Computed values

Task: estimate the PBEsol+DMFT result for cubic TiMnCo4 (space group F-43m) (+1.5% (001) biaxial strain).
Answer: largest lasting moment of a d shell in the paramagnet 3.582 μB and largest instantaneous moment of a d shell 3.732 μB

Q: What does PBEsol+DMFT give for tetragonal SrNbPO2 (space group P4/mmm)?
A: The largest lasting moment of a d shell in the paramagnet is 0.000 μB and the largest instantaneous moment of a d shell is 1.490 μB.

Q: What does PBEsol+DMFT give for Sc2Fe2CoAl (space group C2/m) (-2% biaxial strain in the (100) plane)?
A: The largest lasting moment of a d shell in the paramagnet is 1.060 μB, the largest instantaneous moment of a d shell is 2.001 μB and the mass enhancement of the quasiparticles is 2.215.

Q: What does PBEsol+DMFT give for Ti4FeAl5 (space group P4/mmm)?
A: The largest lasting moment of a d shell in the paramagnet is 0.332 μB, the largest instantaneous moment of a d shell is 1.672 μB and the mass enhancement of the quasiparticles is 1.347.

Task: estimate the PBEsol+DMFT result for triclinic CuV2O6 (space group P-1) (-2.4% (001) biaxial strain).
Answer: largest lasting moment of a d shell in the paramagnet 0.806 μB and largest instantaneous moment of a d shell 0.934 μB

Task: estimate the PBEsol+DMFT result for Tl-2212 (Ba2CaCu2Tl2O8) (under an applied pressure of 8 GPa).
Answer: largest lasting moment of a d shell in the paramagnet 0.109 μB, largest instantaneous moment of a d shell 0.716 μB and mass enhancement of the quasiparticles 1.354

Q: What does PBEsol+DMFT give for tetragonal HfNi4Zn2Ge (space group P4/mmm)?
A: The largest lasting moment of a d shell in the paramagnet is 0.052 μB, the largest instantaneous moment of a d shell is 0.975 μB and the mass enhancement of the quasiparticles is 1.186.

Task: estimate the PBEsol+DMFT result for Li4MnTe4 (space group I-42m).
Answer: largest lasting moment of a d shell in the paramagnet 3.476 μB and largest instantaneous moment of a d shell 3.679 μB